{"formula": "cubic Li4Mg4AsP3", "sg": "P-43m", "xc": "PBEsol", "remark": "doubtful", "ε_s": 11.7}
{"formula": "tetragonal bismuth pentafluoride (BiF5)", "sg": "I4/m", "xc": "PBE+D3(BJ)", "ε_s": 6.8}